Calculations on the gas-phase reaction Ru(MeCp)(dmpd) + H2 → Ru(dmpd)H + MeCpH (dmpd: 2,4-dimethylpentadienyl) with PBE0-D3(BJ) (remark: not checked against measurements) yield a heat of reaction at 298 K (ΔH, negative if exothermic) of 287.1 kJ/mol and a ΔS of reaction at T = 298 K and p = 1 bar of 79 J/(mol K). With rev-vdW-DF2//PBE0-D3(BJ), we obtain for the gas-phase reaction Al(N(CH3)2)2(CH3) → AlH(N(CH3)2)(CH3) + CH3NCH2 (remark: the same calculation in ωB97M-V missed its lab check) a ΔH_rxn at 298 K of 154.6 kJ/mol. With PW6B95-D3(BJ)//ωB97X-D3(BJ), we obtain for the gas-phase proton-transfer reaction SiH3CH3 + HCl → SiH3Cl + CH4 a heat of reaction ΔH at 298 K of -94.7 kJ/mol. Calculations on the gas-phase reaction Ru(acac)2(CO)2 + NH3 → Ru(NH2)(acac)(CO)2 + Hacac (acac: acetylacetonato) with ωB97M(2)//PBE0-D3(BJ) (remark: not checked against measurements) yield a heat of reaction at 298 K (ΔH, negative if exothermic) of 146.9 kJ/mol.